Simulation summary

At the r2SCAN+rVV10 level, K₂CdZr₃S₈ (space group R3m, rhombohedral) shows a hull distance of 18 meV per atom, a cohesive energy Ec of 4.88 eV/atom and a mass density of 3.13 g/cc.